DFT results

Calculations on S-doped Ti(0001) (one substitutional S in the topmost layer) with rev-vdW-DF2 (remark: magnetic, but relaxed without spin) yield a z(S) − z(top atoms of clean surface) of 0.03 Å, a distance of S from the ideal lattice position of 0.04 Å, a shortest d(S–Ti) of 2.71 Å, a net charge on sulfur (Bader partitioning) of -1.39 e and a largest shift in a host atom's position of 0.08 Å.
With rev-vdW-DF2, we obtain for interstitial sulfur beneath the stepped Ru(10$\bar{1}$5) surface (S in its lowest-energy position at 2.15–4.3 Å depth, 1.0 atoms nm⁻²) (remark: a host atom moved far off its site; metastable, as a structure with a displaced host atom lies over 1 eV lower) a z(S) − z(top atoms of clean surface) of -4.66 Å, a shortest d(S–Ru) of 2.12 Å and a net charge on sulfur (Bader partitioning) of -0.42 e.